Calculated properties

When Co_4 on clean AlN(10-10) (lowest heaped or upright form) is calculated with r²SCAN+rVV10, the minimum intra-cluster Co-Co bond length is 2.23 Å, the shortest interatomic distance to N in the surface is 1.89 Å, the cluster net charge from Bader analysis is -0.18 e, the Hirshfeld net spin population N↑ − N↓ of the cluster is 8.0 Bohr magnetons and the metal–support adhesion energy of the whole cluster, with the free cluster held in its adsorbed shape (positive if bound) is 6.12 eV.